r²SCAN on HSE06 geometries predicts that interstitial nitrogen (N_i) in zincblende SiC (3C polytype, charge +2, spin 1/2, about C2v symmetry, nucleus: C with 1 N at 1.26 Å and 2 Si at 1.89 Å, 1.26 Å from the atom with the most spin) has an integrated spin magnetization in the atom's Voronoi volume of 0.144 electrons. HISS gives a Si dangling bond (backed by three Si, a model of the Pb1 centre) near the interface of SiO2 on Si(001) (0.6 Å into the Si from interface 2, total charge 0, reaction: Si-H → bare Si + H in a nearby bond) (remark: one path at one site in one model; the same calculation in HSE06 missed its lab check) a forward activation energy of 2.91 eV, an Ea,rev of 0.78 eV and an EFS − EIS of 2.13 eV. r²SCAN gives polar Pca2₁ ZrO2 containing Ga on 6.25% of cation sites together with compensating O-site vacancies on 1.56% of O sites ((111) film, biaxial strain ε = +2%, one quasi-random cation arrangement in a Zr30Ga2O63 cell) (remark: not checked against measurements; the polar phase is strongly distorted) a lattice constant a of 5.325 Å, a unit-cell parameter b of 5.098 Å and a c-axis lattice parameter of 5.111 Å. ωB97M-V/SMD//B3LYP-D4 predicts that H3O⁺-assisted cleavage of the W–O bond by HF in water for the WO2(OH)-OWO2OH cluster model of WO3 (explicit solvation by 3 extra waters, 1 molar etchant in preassociated form, bond from metal to entering group formed first) (remark: this method missed its lab check; the metal has fewer neighbors than in many solids, so may react far more easily than its film; the metal may hold too few waters; ωB97M-V's barriers on metals are below measured ones; forms with a further bridge, which can be much lower, were left out) has an in vacuo electronic energy contribution to the free energy of activation at 25 °C of 4.8 kJ/mol, an implicit-solvent correction to the activation free energy at 25 °C of 48.0 kJ/mol, a contribution of the zero-point energy change to the free energy of activation at 25 °C of -2.9 kJ/mol, a finite-temperature enthalpy correction to the Gibbs free energy barrier (without ZPVE) at 25 °C of -0.7 kJ/mol and a −TΔS contribution to ΔG‡ at 25 °C of -0.2 kJ/mol. r²SCAN+rVV10 gives one lithium atom on free-standing monolayer 1H-WS2 with a vacancy of one tungsten and all its six sulfur neighbours (remark: not checked against measurements; the empty opening is metastable; leaving the opening costs more) a trans-sheet penetration energy barrier measured from the as-landed position of 0.02 eV. BEEF-vdW on rescaled rev-vdW-DF2 geometries gives Si penetration into NiAl(110) (Al/Ni termination) (1.4 Si atoms/nm², from its most stable site on the surface to that 2.15 to 4.3 Å deep) (remark: not checked against measurements) a zero-point-exclusive overall barrier height of 3.88 eV. optB88-vdW//r²SCAN+rVV10 predicts that the reaction O-H* + MoOF4 → O-MoF4(OH)* on amorphous Ta2O5 with 4.7 OH per 100 Å² of surface (1.27 nm² supercell) (remark: r2SCAN+rVV10 missed its lab check on barriers; a lower path may exist; a proton moves first, over the path's highest saddle; one patch of a glass that a learned potential made; other bonds change too; the slab has a lower form) has a transition-state energy (relative to the separated reactants, after a proton's move) of -1.35 eV. r²SCAN+rVV10 gives polar orthorhombic (Pca21) ZrO2 with Ca on 3.12% of the cation sites and Ta on 6.25% of the cation sites (stress-free, one quasi-random Zr29Ta2CaO64 cell, uniform polarization reversal through the tetragonal structure) (remark: this method missed its lab check; real films switch at far lower fields) a forward-switching intrinsic Ec, from the steepest gradient of the energy–polarization path of 11.1 MV/cm and an intrinsic Ec from the steepest slope of the path (backward) of 10.5 MV/cm. RPBE//r²SCAN+rVV10 gives the etch step *AlCl + *Cl → AlCl2(g) (the Al is an adatom, and takes Cl from the terrace) on Al(111) with 3.6 Cl per nm² on its terrace (1.10 nm² cell) (remark: not checked against measurements; another form of the site takes a further ligand with no barrier; other bonds change too; the saddle may be that of another motion) an activation barrier from the start of the path of 0.36 eV and a reverse barrier height referenced to the adsorbed products of 0.49 eV. r²SCAN on r²SCAN+rVV10 geometries gives an unsupported (001) nanosheet comprising 6 cationic layers of orthorhombic Pca21-Hf0.5Zr0.5O2 (each surface takes up 2 HCl per 26 Å² cell, polar direction c, Hf and Zr ordered in alternate layers, face polarities refer to the film as cut) (remark: not checked against measurements; the film left that phase as it relaxed, and what it became depends on the search; sensitive to the arrangement of H) a vacuum level on the side the polarization points toward minus that on the opposite side of 0.00 eV. r²SCAN+rVV10 gives one CO2 molecule in a-C:H (36 at.% H, C96H54) (saddle point at one simulation cell's bottleneck, 17-membered C ring, centred 1.46 Å from the closest atom of the pristine glass, closest contact O···H 1.98 Å) (remark: the glass is a bond-switching model; for the intact gas, which may also react with the glass) a QTAIM charge of the molecule of -0.08 e, a largest bond distance within the molecule of 1.172 Å, a displacement of the most displaced atom of the amorphous host of 0.70 Å and a distortion energy of the glass matrix of 0.85 eV. r²SCAN+rVV10 on rescaled PBEsol geometries gives the (2 2 -1) surface of MoSi2 (C11b structure, unreconstructed, vicinal to (110), lowest-energy edge termination in PBEsol at midway chemical potentials, whose least coordinated atom is Si with 5 neighbours, with 1 more Si atom per period than the crystal and its terraces would have) (remark: not checked against measurements) a workfunction of 4.3 eV. harmonic transition-state theory on RPBE//rev-vdW-DF2 gives the reaction WF4* → WF3* + F* on W(110) a log10 of the forward rate constant in s⁻¹ at 200 °C of 5.3, a log10 of the forward rate constant in s⁻¹ at 300 °C of 6.6, a log10 of the forward rate constant in s⁻¹ at 400 °C of 7.5, a log10(k_rev/s⁻¹) at 300 °C, per site at unit coverages of 4.1 and a log10 of the reactive sticking probability at 300 °C of 0.0. ωB97M-V/SMD//B3LYP-D4 gives Si-Si bond cleavage in SiH2(OH)-SiH(SiH3)2 (a cluster model of silicon) by HF in aqueous solution (3 additional explicit H₂O, etchant at 1 mol L⁻¹, associative reaction path) (remark: this method missed its lab check) an in vacuo electronic energy contribution to the free energy of activation at 25 °C of 44.1 kJ/mol, an implicit-solvent correction to the activation free energy at 25 °C of -37.7 kJ/mol, a contribution of the zero-point energy change to the free energy of activation at 25 °C of 8.2 kJ/mol, a finite-temperature enthalpy correction to the Gibbs free energy barrier (without ZPVE) at 25 °C of -0.2 kJ/mol and a −TΔS contribution to ΔG‡ at 25 °C of 50.4 kJ/mol. r²SCAN gives a Zn atom (bonded to 4 O; 2.78 Å from the defect) at an O vacancy (charge +2; the missing O was bonded to 1 In and 3 Zn; nearest metals Zn at 2.1 Å, In at 2.2 Å, Zn at 2.7 Å, Zn at 2.8 Å and Ga at 3.3 Å) in a-InGaZnO4 at a low density of 5.53 g/cm³ (remark: not checked against measurements; a learned potential made the glass; without the cell's charged background, about 0.2 eV higher per unit of positive charge; with the core hole its sign may differ) a Zn 1s BE shift (initial state only) vs. mean Zn BE of the defect-free film of 0.13 eV and a Zn 1s BE shift (initial state only, same atom, defective minus pristine) of 0.34 eV. r²SCAN on HSE06 geometries predicts that copper replacing gallium (Cu_Ga) in hexagonal GaN (charge 0, spin 1, about Cs symmetry, nucleus: N with 3 Ga at 1.95 to 1.96 Å and 1 Cu at 1.99 Å, 1.99 Å from the atom with the most spin, mean of 2 alike) (remark: in a test radical the isotropic part was over 25% off the all-electron value) has an isotropic part of the nitrogen-14 hyperfine tensor of 18.7 MHz and an axial part b of the ¹⁴N hyperfine interaction (A∥ = a_iso + 2b) of 6.88 MHz. r²SCAN gives the TaN(10-10) surface (space group P-6m2, no. 187) (structure type: WC, slab: 17.8 Å, cell: 1×1 (relaxed), plane spacing at cut: 1.70 Å, terminations: N and Ta (opposite sides), face: N-terminated, site: Ta, depth below outermost atom: 0.60 Å) an outward displacement from the ideal bulk position of 0.06 Å, a displacement parallel to the surface from the ideal bulk site of 0.00 Å, a Bader effective charge Q of 2.08 e and a minimum Ta-N distance of 2.143 Å. transition-state theory on optB88-vdW//r²SCAN+rVV10 predicts that the reaction EtOH → OEt* + H* (by O-H scission; EtOH = ethanol) on Mo(110) (clean surface) (1.12 nm² slab cell, gas phase at 10 Pa) (remark: r2SCAN+rVV10 missed its lab check on sticking probabilities) has an Arrhenius activation energy of the surface reaction starting from the adsorbed state at 250 °C of 0.11 eV, a log10 of the rate constant from the adsorbed state in s⁻¹ at 250 °C of 12.0, a log10 of the backward rate constant (s⁻¹) at 250 °C of -3.9 and a log10 of the reactive sticking probability at 250 °C of 0.0. LAK ΔSCF on r²SCAN geometries gives an O atom (of a hydroxyl; neighbours Ga at 2.05 Å (which has 4 O), Zn at 2.07 Å (4 O), In at 2.28 Å (5 O); H at 0.970 Å; 0.97 Å from the defect) at interstitial H (charge -1; as a hydroxyl; nearest metals Ga at 2.3 Å, Zn at 2.3 Å, In at 2.6 Å, Ga at 2.8 Å and Ga at 3.0 Å) in In-Ga-Zn oxide (amorphous, 1:2:1 metal atomic ratio) (remark: a learned potential made the glass; it may ionize in a larger cell; metals trap two of the electrons, and in HSE06 such forms are almost never as stable as charge +1; without the cell's charged background, about 0.2 eV higher per unit of positive charge) a ΔBE(O 1s) relative to the O mean in the defect-free film of 2.05 eV. LAK on r²SCAN geometries predicts that an O atom (bonded to 3 Ga; 3.30 Å from the defect) at interstitial H (charge +1; as a hydroxyl; nearest metals Ga at 2.5 Å, Ga at 2.7 Å, Ga at 2.8 Å, Ga at 2.8 Å and Ga at 2.8 Å) in Ga2O3 with an amorphous structure (remark: such values missed their lab check; a learned potential made the glass) has a ¹⁷O quadrupolar coupling constant C_Q of 3.78 MHz. ωB97M-V//ωB97X-D3(BJ) gives the gas-phase dissociative ionization e⁻ + TeH(SMe) → TeH + SMe⁺ + 2 e⁻ (remark: not checked against measurements) a 0 K thermochemical limit for the reaction of 11.20 eV. HSE06+rVV10 on r²SCAN+rVV10 geometries gives one Mo atom on free-standing pristine monolayer 1H-MoS2, at 4% biaxial tension (remark: the same calculation in r2SCAN+rVV10 missed its lab check) an adsorption energy at the most stable site, relative to the isolated atom (positive = bound) of 3.29 eV. HSE06 + Boltzmann transport with a constant mean free path gives Mg5Ga2 (space group Ibam, no. 72) (crystal structure from r2SCAN, cell edges c, a, b in order of increasing length) (remark: not checked against measurements) a transverse orbital magnetoresistance Δρ/ρ at Bλ = 100 T nm (averaged over three axes) of 3.9 %, a transverse orbital magnetoresistance Δρ/ρ at Bλ = 1000 T nm (averaged over three axes) of 70 %, a longitudinal Lorentz-force magnetoresistance Δρ/ρ0 (three-axis mean, B × mean free path = 100 T nm) of 2.0 % and a longitudinal Lorentz-force magnetoresistance Δρ/ρ0 (three-axis mean, B × mean free path = 1000 T nm) of 26 %. harmonic transition-state theory on rev-vdW-DF2 predicts that the reaction Ru(acac)3* → Ru(acac)2* + acac* on Ru(0001) precovered with 5.0 H per nm² (1.59 nm² cell, acac: acetylacetonate) (remark: this method missed its lab check on clean surfaces' barriers; the search may have missed a lower arrangement of the layer; DFT didn't follow the whole path; may be too fast, as any rise to the separated fragments isn't counted) has a log10 of the forward rate constant in s⁻¹ at 200 °C of 9.8, a log10 of the forward rate constant in s⁻¹ at 300 °C of 10.3 and a log10 of the forward rate constant in s⁻¹ at 400 °C of 10.6.